Calculated properties

Si(111), with one H on each top Si atom, etch step (*Si)SiHCl2 + HF(g) → *SiH + SiHCl2F(g) (HF breaking the last Si-Si back bond), 1.15 nm² cell by r2SCAN+rVV10 -> Si-F distance at the transition state (a bond that the reaction forms) 1.93 Å, Si-H distance at the transition state (a bond that the reaction forms) 1.82 Å, scissile F–H bond length in the transition structure 1.18 Å, TS bond distance of the Si–Si bond cleaved in the reaction 2.57 Å, TS imaginary frequency (lower bound) 985 cm⁻¹
amorphous SiO2 with 4.1 OH per nm², etch step (*O)2SiF(OH) + HF(g) + H2O(g) → (*O)2SiF2 + H2O(g) + H2O(g) (HF replacing OH, with H2O as the proton's relay), at a site where one Si atom starts bonded to F at 1.59, O at 1.59, O at 1.61, O at 1.63 Å, 1.45 nm² cell by r2SCAN+rVV10 (remark: one patch of a glass that a learned potential made; one site of one small amorphous model; the reference surface relaxed to a lower form; the saddle covers only part of the step; the surface is metastable, as it has a lower form) -> r(Si-F) at the TS, bond formed 1.82 Å, O-H distance at the transition state (a bond that the reaction forms, shorter of two) 1.07 Å, O-H distance at the transition state (a bond that the reaction forms, longer of two) 1.65 Å, F-H separation at the saddle point (bond broken in the reaction) 1.33 Å, O-H separation at the saddle point (bond broken in the reaction) 1.02 Å, Si-O separation at the saddle point (bond broken in the reaction) 1.66 Å